Calculated properties

## MgHgGe2P4 (I-4, no. 82)
r2SCAN results
V/N: 22 Å³/atom

## Zn2Ge2AsP3 (C2, no. 5)
r2SCAN results
lattice thermal conductivity along the a axis at room temperature from the Boltzmann transport equation with r2SCAN: 27.49 W m⁻¹ K⁻¹
component of the lattice thermal conductivity tensor along b at room temperature (DFT-r2SCAN, BTE): 25.81 W m⁻¹ K⁻¹
κ_L along c at room temperature (r2SCAN-BTE): 29.73 W m⁻¹ K⁻¹
Λ_50 at room temperature (phonon BTE, r2SCAN): 360.3 nm
direction-averaged phonon thermal conductivity of the isotopically pure crystal at room temperature from the Boltzmann transport equation with r2SCAN: 29.47 W m⁻¹ K⁻¹
r2SCAN four-phonon scattering fraction for heat-carrying modes at room temperature: 7.32 %

## NaSr4B3N6 (Im-3m, no. 229)
r2SCAN results
theoretical density: 3.80 g cm⁻³
formation energy with respect to competing phases: -60 meV/atom
atomization energy per atom: 5.22 eV per atom
expt.: density 3.754 g/cm³ (cubic, calculated from X-ray cell)

## MnCo2Al4 (P4/mmm, no. 123)
r2SCAN results
calculated E_g: 0.0 eV

## hafnium silicate (I41/amd, no. 141)
r2SCAN results
calculated min. direct gap: 6.36 eV

## Li4Sm3Ge4 (Immm, no. 71)
r2SCAN results
remark: 4f moments left out
total magnetic moment per atom: 0.0 Bohr magnetons per atom

## (11-22) Ti6ON surface (P-31c, no. 163)
r2SCAN results
E_vac − E_F: 4.0 eV

## cubic hafnium(IV) nitride (I-43d, no. 220)
r2SCAN's bands fitted to HSE06's (with spin-orbit coupling) results
HSE06 band gap of the underlying bands, including spin–orbit coupling: 1.83 eV

## CaPdP2O7 (Imma)
r2SCAN results
shear modulus G: 39 GPa
E-modulus: 101 GPa

## NaMnCl4 (C2/c)
r2SCAN+rVV10 results
Λ_50 at room temperature (phonon BTE, r2SCAN): 7.6 nm
r2SCAN BTE 4ph share of heat-carrying phonon scattering at room temperature: 17.9 %

## B2 cesium bromide
GLLB-SC results
calculated ΔE_g (smallest vertical gap minus band gap, GLLB-SC): 0.00 eV

## KTlS3 (Cmc21, no. 36)
r2SCAN+rVV10 results
theoretical density: 4.29 g cm⁻³
atomization energy per atom: 3.10 eV per atom